{"compound": "Hg2Mo5O16", "space_group": "P2/c, #13", "method": "r²SCAN", "formation energy [eV/atom]": -1.84}
{"compound": "Na3CeMn2Se6", "space_group": "C2/m, #12", "method": "r²SCAN", "formation energy [eV/atom]": -1.32}
{"compound": "NbNi2Al5", "space_group": "I4/mmm, #139", "method": "r²SCAN", "formation energy [eV/atom]": -0.56}
{"compound": "CsFe(SeO4)2", "space_group": "P-3m1, #164", "method": "r²SCAN+U", "formation energy [eV/atom]": -1.20}
{"compound": "CeEuOS2", "space_group": "P4/nmm, #129", "method": "r²SCAN", "formation energy [eV/atom]": -2.77}
{"compound": "Ca3Ti2Si3O12", "space_group": "Ia-3d", "method": "r²SCAN+U", "formation energy [eV/atom]": -3.36}
{"compound": "PaU3S4", "space_group": "R-3m, #166", "method": "r²SCAN", "formation energy [eV/atom]": -1.76}
{"compound": "K3La2NdTe6", "space_group": "C2/m", "method": "r²SCAN+rVV10", "formation energy [eV/atom]": -1.72}